First-principles data

[HSE06 hybrid DFT] ordered In0.25Al0.75P (Pc, #7), Pb_In center, 1/4 substitution: theoretical widest DOS gap near the Fermi level EF = 1.039 eV, theoretical E_LUMO − E_HOMO = 0.000 eV
[DFT-LDA] α-bismuth ferrite, Ta_Fe center, 1/6 substitution (remark: doubtful: it includes the strain energy of another functional's geometry): ΔE_sub = -4.0 eV
[r2SCAN meta-GGA] InSn3 (11-20) surface (P-6m2, #187), 4.9 Å thin film: theoretical E_gap = 0.0 eV
[vdW-DF3-opt2] CuIn2Sn2 (C2/c), (110) surface, 11.2 Å film: WF = 4.3 eV
[PET-OMat-S (machine-learned potential)] In3Te (Pnma, #62): formation enthalpy = -0.1 eV atom⁻¹
[DFT (PBEsol)] Zr2Ni7 (001) surface (C2/m, #12), 11.9 Å thin film: WF = 5.0 eV
[rev-vdW-DF2] PbGe3Se6 (Pm, #6) (remark: doubtful: the cell and its end members may not have kept one structure): mixing energy relative to Ge2Se3 and Pb2Se3 in the R-3m structure = 35.24 meV/atom
[vdW-DF2] Sc4Pd2AgIn (R-3m): density of electronic states g(E) within roughly 0.4 eV on either side of the Fermi level = 0.921 states/eV per atom